Simulation summary

When EuPb (P4/mmm) is calculated with r2SCAN, the occupation n_5d per Eu atom is 1.5, the DOS-weighted average of E − E_F over occupied Eu 5d states is -2.64 eV, the occupation n_4f per Eu atom is 6.9, the DOS-weighted average of E − E_F over occupied Eu 4f states is -0.52 eV, the occupation n_6s per Pb atom is 1.5 and the DOS-weighted average of E − E_F over occupied Pb 6s states is -8.52 eV.
When Cu3BSe4 (I-42m) is calculated with r2SCAN, the occupation n_3d per Cu atom is 9.6, the DOS-weighted average of E − E_F over occupied Cu 3d states is -2.53 eV, the occupation n_2p per B atom is 2.3, the occupation n_4p per Se atom is 4.5 and the DOS-weighted average of E − E_F over occupied Se 4p states is -3.70 eV.
We ran r2SCAN+U on WFeMg2O6 (P2_1/c, monoclinic) and found that its occupation n_3d per Fe atom is 6.2, its centroid of the occupied Fe 3d PDOS (E_VBM = 0) is -3.22 eV, its occupation n_5d per W atom is 3.0, its centroid of the occupied W 5d PDOS (E_VBM = 0) is -5.87 eV, its occupation n_2p per O atom is 5.1 and its centroid of the occupied O 2p PDOS (E_VBM = 0) is -3.94 eV.
When YGa5Al (P4/mmm) is calculated with r2SCAN, the occupation n_3p per Al atom is 2.1 and the DOS-weighted average of E − E_F over occupied Al 3p states is -4.18 eV.
When Bi2Mn3Ba2O2 (I4/mmm, tetragonal) is calculated with r2SCAN, the occupation n_6p per Bi atom is 4.4, the DOS-weighted average of E − E_F over occupied Bi 6p states is -3.05 eV, the occupation n_2p per O atom is 5.3 and the DOS-weighted average of E − E_F over occupied O 2p states is -4.20 eV.
We ran r2SCAN+U on MgNiTiP3O12 (R3c, rhombohedral) and found that its occupation n_3d per Ni atom is 8.0, its DOS-weighted average of E − E_F over occupied Ni 3d states is -3.03 eV, its occupation n_3d per Ti atom is 1.9, its DOS-weighted average of E − E_F over occupied Ti 3d states is -4.48 eV, its occupation n_3p per P atom is 1.0 and its DOS-weighted average of E − E_F over occupied P 3p states is -5.56 eV.
We ran r2SCAN+U on CuFeP2O8 (P2_1/m, monoclinic) and found that its occupation n_3d per Cu atom is 9.1, its centroid of the occupied Cu 3d PDOS (E_VBM = 0) is -3.96 eV, its occupation n_3d per Fe atom is 5.6, its centroid of the occupied Fe 3d PDOS (E_VBM = 0) is -5.79 eV, its occupation n_3p per P atom is 1.0 and its centroid of the occupied P 3p PDOS (E_VBM = 0) is -5.20 eV.
We ran r2SCAN on Fe2Sc3Ge7 (Cmmm, orthorhombic) and found that its occupation n_4p per Ge atom is 2.8 and its DOS-weighted average of E − E_F over occupied Ge 4p states is -3.67 eV.